compound	system	functional	remark	gas-phase electronic contribution to ΔG‡ at 25 °C [kJ/mol]	implicit solvation contribution to the free energy barrier at 25 °C [kJ/mol]	ZPE contribution to ΔG‡ at 25 °C [kJ/mol]	thermal enthalpy contribution to the Gibbs free energy of activation at 25 °C [kJ/mol]	entropy term (-TΔS) of the free energy barrier at 25 °C [kJ/mol]
aqueous cleavage of the Si-Si bond of SiH(OH)-SiH2 in the ring SiH(OH)(SiH2)4 (a cluster model of amorphous silicon) by HF2⁻	plus 3 explicit H2O, etchant conc. 1 M, proceeding associatively	ωB97M-V/SMD//B3LYP-D4	this method missed its lab check	-112.4	97.8	7.8	0.0	54.6